Computed values

Compound; Theory; Common logarithm of the gate leakage in amperes per square centimeter
gate stack of 3.25 nm HfO2 on 1.4 nm SiO2 with isolated Zr dopants in the HfO2 and an interface dipole of +0.4 V; HSE06 trap levels in a multiphonon trap-assisted tunnelling and Tsu-Esaki device model; -5.19